Computed values

With r2SCAN, we obtain for an In atom (bonded to 5 O and 1 H; to 5 O without the defect; 1.94 Å from the defect) at interstitial H (charge -1; as H on metal; nearest metals Zn at 1.7 Å, In at 1.9 Å, Ga at 2.9 Å, In at 3.1 Å and Ga at 3.5 Å) in non-crystalline InGaZnO4 formed by cooling at 270 kelvin per picosecond (remark: such values missed their lab check, which had only other elements; a learned potential made the glass; usually not the lowest form at this charge; includes a lasting rearrangement of the glass) a ¹¹⁵In quadrupolar coupling constant C_Q of 115 MHz and an asymmetry η_Q of the quadrupole coupling tensor of 0.74.